First-principles data

Formula	Space group	Functional	Mean atomic volume [A^3/atom]
CaLuSi2 (calcium lutetium silicide)	Amm2, #38	r2SCAN+D3(BJ)	21.1
Ca2AgAuAs2 (calcium silver gold arsenide)	P-6m2, #187	PET-OMAD-S (machine-learned potential)	21.7